| crystal | space group | functional | calculated band gap [eV] |
|---|---|---|---|
| PtSnO4 | No. 31 | HSE | 3.16 |
| TeOBr2 | No. 44 | HSE06+D3 | 2.42 |